{"formula": "beta-Ga2O3", "sg": "C2/m", "case": "Ca on Ga's site next to interstitial H, charge +1, spin 1/2, on the Ga site with 6 O at a mean 2.00 Å, about C1 symmetry, nucleus: Ca with 6 O at 2.14 to 2.31 Å, part of the defect, 2.31 Å from the atom with the most spin", "xc": "r2SCAN on HSE06 geometries", "remark": "the isotropic part lacks core polarization", "A_iso(⁴³Ca) [MHz]": 2.74, "anisotropic ⁴³Ca hyperfine constant b (A∥ = a + 2b) [MHz]": -0.37}